According to r2SCAN+rVV10, chalcopyrite MgSnAs₂ (temperature: 300) has a lattice thermal conductivity in its best direction at 300 K by the Boltzmann equation in r2SCAN of 13.36 W/(m K), a mean lattice thermal conductivity with one isotope of each element at 300 K by the Boltzmann equation in r2SCAN of 13.26 W/(m K), a share of the heat-carrying phonons' scattering that is by four-phonon collisions at 300 K by the Boltzmann equation in r2SCAN of 11.1 %, a free path beyond which half of the heat is carried at 300 K by the Boltzmann equation in r2SCAN of 274.1 nm, a lattice thermal conductivity along a at 300 K by the Boltzmann equation in r2SCAN of 12.82 W/(m K) and a lattice thermal conductivity along b at 300 K by the Boltzmann equation in r2SCAN of 12.82 W/(m K).
At the r2SCAN+rVV10 level, WMoS4 in P-6m2 (temperature: 300) shows a lattice thermal conductivity in its best direction at 300 K by the Boltzmann equation in r2SCAN of 138.96 W/(m K), a mean lattice thermal conductivity with one isotope of each element at 300 K by the Boltzmann equation in r2SCAN of 115.92 W/(m K), a share of the heat-carrying phonons' scattering that is by four-phonon collisions at 300 K by the Boltzmann equation in r2SCAN of 4.0 %, a free path beyond which half of the heat is carried at 300 K by the Boltzmann equation in r2SCAN of 260.8 nm, a lattice thermal conductivity along a at 300 K by the Boltzmann equation in r2SCAN of 138.96 W/(m K) and a lattice thermal conductivity along b at 300 K by the Boltzmann equation in r2SCAN of 138.96 W/(m K).
At the DFT (r2SCAN) level, GaSiP₂ON₅ in P1 (temperature: 300) shows a lattice thermal conductivity in its best direction at 300 K by the Boltzmann equation in r2SCAN of 45.82 W/(m K), a mean lattice thermal conductivity with one isotope of each element at 300 K by the Boltzmann equation in r2SCAN of 40.11 W/(m K), a share of the heat-carrying phonons' scattering that is by four-phonon collisions at 300 K by the Boltzmann equation in r2SCAN of 5.1 %, a free path beyond which half of the heat is carried at 300 K by the Boltzmann equation in r2SCAN of 299.6 nm, a lattice thermal conductivity along a at 300 K by the Boltzmann equation in r2SCAN of 36.33 W/(m K) and a lattice thermal conductivity along b at 300 K by the Boltzmann equation in r2SCAN of 33.29 W/(m K).
According to DFT (r2SCAN), GeN in Cmc21 (temperature: 300) has a lattice thermal conductivity in its best direction at 300 K by the Boltzmann equation in r2SCAN of 51.49 W/(m K), a mean lattice thermal conductivity with one isotope of each element at 300 K by the Boltzmann equation in r2SCAN of 45.44 W/(m K), a share of the heat-carrying phonons' scattering that is by four-phonon collisions at 300 K by the Boltzmann equation in r2SCAN of 7.0 %, a free path beyond which half of the heat is carried at 300 K by the Boltzmann equation in r2SCAN of 161.5 nm, a lattice thermal conductivity along a at 300 K by the Boltzmann equation in r2SCAN of 23.25 W/(m K) and a lattice thermal conductivity along b at 300 K by the Boltzmann equation in r2SCAN of 51.31 W/(m K).
At the DFT (r2SCAN) level, Li₃Nb₃MoRu₄Ge₄ in R3m (temperature: 300) (remark: without scattering by electrons) shows a lattice thermal conductivity in its best direction at 300 K by the Boltzmann equation in r2SCAN of 18.69 W/(m K), a mean lattice thermal conductivity with one isotope of each element at 300 K by the Boltzmann equation in r2SCAN of 19.74 W/(m K), a lattice thermal conductivity along a at 300 K by the Boltzmann equation in r2SCAN of 17.67 W/(m K), a lattice thermal conductivity along b at 300 K by the Boltzmann equation in r2SCAN of 17.67 W/(m K) and a lattice thermal conductivity along c at 300 K by the Boltzmann equation in r2SCAN of 18.69 W/(m K).
According to r2SCAN+rVV10, Sr₄Dy₄AgCu₂AuTe₆Se₆ in Pm has a lattice thermal conductivity in its best direction at 300 K by the Boltzmann equation in r2SCAN of 0.98 W/(m K).
According to DFT (r2SCAN), CuAlO₂ in I4̄m2 has a lattice thermal conductivity in its best direction at 300 K by the Boltzmann equation in r2SCAN of 27.94 W/(m K).
At the r2SCAN+rVV10 level, MoO₂ in P6₃/mmc (temperature: 300) shows a lattice thermal conductivity in its best direction at 300 K by the Boltzmann equation in r2SCAN of 204.97 W/(m K), a mean lattice thermal conductivity with one isotope of each element at 300 K by the Boltzmann equation in r2SCAN of 163.83 W/(m K), a share of the heat-carrying phonons' scattering that is by four-phonon collisions at 300 K by the Boltzmann equation in r2SCAN of 1.0 %, a free path beyond which half of the heat is carried at 300 K by the Boltzmann equation in r2SCAN of 152.6 nm, a lattice thermal conductivity along a at 300 K by the Boltzmann equation in r2SCAN of 204.97 W/(m K) and a lattice thermal conductivity along b at 300 K by the Boltzmann equation in r2SCAN of 204.97 W/(m K).
According to DFT (r2SCAN), Ca₂V₂O₇ in P1̄ has a lattice thermal conductivity in its best direction at 300 K by the Boltzmann equation in r2SCAN of 3.15 W/(m K).
According to r2SCAN+rVV10, Cu2Ga4Te7 in C2 (temperature: 300) has a lattice thermal conductivity in its best direction at 300 K by the Boltzmann equation in r2SCAN of 6.72 W/(m K), a mean lattice thermal conductivity with one isotope of each element at 300 K by the Boltzmann equation in r2SCAN of 6.27 W/(m K), a share of the heat-carrying phonons' scattering that is by four-phonon collisions at 300 K by the Boltzmann equation in r2SCAN of 10.1 %, a free path beyond which half of the heat is carried at 300 K by the Boltzmann equation in r2SCAN of 143.7 nm, a lattice thermal conductivity along a at 300 K by the Boltzmann equation in r2SCAN of 6.62 W/(m K) and a lattice thermal conductivity along b at 300 K by the Boltzmann equation in r2SCAN of 6.07 W/(m K).
At the DFT (r2SCAN) level, ZnO in P4₂/mnm (temperature: 300) shows a lattice thermal conductivity in its best direction at 300 K by the Boltzmann equation in r2SCAN of 28.39 W/(m K), a mean lattice thermal conductivity with one isotope of each element at 300 K by the Boltzmann equation in r2SCAN of 27.34 W/(m K), a share of the heat-carrying phonons' scattering that is by four-phonon collisions at 300 K by the Boltzmann equation in r2SCAN of 13.0 %, a free path beyond which half of the heat is carried at 300 K by the Boltzmann equation in r2SCAN of 90.1 nm, a lattice thermal conductivity along a at 300 K by the Boltzmann equation in r2SCAN of 24.27 W/(m K) and a lattice thermal conductivity along b at 300 K by the Boltzmann equation in r2SCAN of 24.27 W/(m K). Measurements on ZnO (wurtzite, P63mc) find a thermal conductivity of 60 W/(m K) (in the basal plane).
At the DFT (r2SCAN) level, Li₂CuVS₄ in P222 (temperature: 300) shows a lattice thermal conductivity in its best direction at 300 K by the Boltzmann equation in r2SCAN of 10.96 W/(m K), a mean lattice thermal conductivity with one isotope of each element at 300 K by the Boltzmann equation in r2SCAN of 4.92 W/(m K), a share of the heat-carrying phonons' scattering that is by four-phonon collisions at 300 K by the Boltzmann equation in r2SCAN of 23.4 %, a free path beyond which half of the heat is carried at 300 K by the Boltzmann equation in r2SCAN of 29.0 nm, a lattice thermal conductivity along a at 300 K by the Boltzmann equation in r2SCAN of 2.07 W/(m K) and a lattice thermal conductivity along b at 300 K by the Boltzmann equation in r2SCAN of 1.64 W/(m K).